Computed values

formula & symmetry & system & observed & theory & remark & result \\
\hline
Al$_2$SrSb$_2$O$_7$ & R32 & V$_{\mathrm{O}}$ center, 18f site at (-0.0, 0.61, 0.07) & - & r2SCAN with HSE06 band edges & further charges may be stable & unpaired electron count at charge +2 0.00; unpaired electron count at charge +1 1; unpaired electron count at charge 0 0.00 \\
wurtzite ZnSe & P63mc & Cu on Zn's site & ZnSe (F-43m): defect level above the valence band = 0.6 eV (for Cu, acceptor, Zn site), defect level below the conduction band = 1.98 eV (single crystal, for Cu, acceptor, Cu on Zn site, singly negative to neutral) & r2SCAN with HSE06 band edges & further charges may be stable & acceptor level (1-/0) above E$_v$ 1.10 eV; acceptor level (1-/0) below E$_c$ 1.35 eV \\
CaGa$_2$Se$_4$ (calcium selenogallate) & Fddd & Mg$_{\mathrm{Ga}}$ center, Wyckoff site 32h, x = 0.08, y = 0.3, z = 0.25 & - & r2SCAN with HSE06 band edges & further charges may be stable & 300 K emission peak width (FWHM) for capture of a CBM electron by the 0 charge state 0.40 eV \\
Sr2P2S6 & P21/c & (100) surface, ending in S over S and Sr & - & r²SCAN & - & specific surface energy 0.27 J/m2 \\